First-principles data

ordered InSe0.5S0.5 (space group R3m), neutral In vacancy (next to 1 In and 3 Se), 28-atom supercell, elemental reference states by PBE+rVV10L (remark: doubtful: it includes the strain energy of another functional's geometry) => E_form 2.3 eV
ordered W0.25Mo0.75Se2 (space group P-6m2), neutral Se vacancy (site 3 of 4), 36-atom supercell, elemental reference states by rev-vdW-DF2 => E_form 3.0 eV
ordered CoGe0.25Si0.75 (space group R3), neutral Co vacancy (next to 6 Co, 1 Ge and 6 Si), 32-atom supercell, elemental reference states by MACE-MPA-0 (machine-learned potential) => E_form 1.5 eV
Mo4S5Se3 (space group P3m1), neutral Mo-on-Se antisite (site 3 of 3), 36-atom cell, from the pure elements by rev-vdW-DF2 => E_form 4.5 eV
Bi2Sb4Te9, neutral Sb vacancy (site 1 of 4) in a sheet, 30-atom cell, from the pure elements by r2SCAN => E_form 2.0 eV
TaTi3Si4 (space group Pmmm), neutral Si vacancy (site 2 of 2), 32-atom supercell, elemental reference states by MACE-MPA-0 (machine-learned potential) => E_form 1.9 eV
ordered Sn0.5Ge0.5Te (space group P4/mmm), neutral Te vacancy (next to 2 Ge and 4 Sn), 32-atom supercell, elemental reference states by PBEsol (remark: doubtful) => E_form 1.9 eV
Mg2CdZnO4 (space group P3m1), neutral Mg-on-Cd antisite defect, 32-atom supercell, elemental reference states by PET-OMat-S (machine-learned potential) => E_form -3.4 eV